DFT results

When LiMnP2O7 [C2] is calculated with r2SCAN+SOC, the magnetocrystalline anisotropy K is 0.99 MJ/m³ and the E<sub>MCA</sub> is 0.72 meV per magnetic atom.